Within transition-state theory on r2SCAN+rVV10, the reaction O-H* + HfCl4 → O-HfCl3* + HCl at a full inhibitor layer of CF3C2H4SH (bound by CF3C2H4SH + OH* → C3H4SF3* + H2O; 3.3 per nm²) on a-HfO2 with an OH site density of 6.7 sites/nm² (10 Pa gas pressure, 1.19 nm² cell) (remark: not checked against measurements; one patch of a glass that a learned potential made; the separated products may be too high; with estimated vibrations) is found to have an Ea for desorption of the gaseous product (Arrhenius, 250 °C) of 0.30 eV, a lg(A/s⁻¹), desorption of the gaseous product, T = 250 °C of 14.2 and a base-10 logarithm of the product desorption rate constant in s⁻¹ at 250 °C of 11.3.